orthorhombic Hf2Ga3 (Fdd2, no. 43)
functional: r²SCAN
energy of formation: -0.56 eV/atom

LuCoZnGa4 (P4/mmm)
functional: r²SCAN
energy above competing phases: 2 meV/atom
states at Fermi level: 0.33 per eV per atom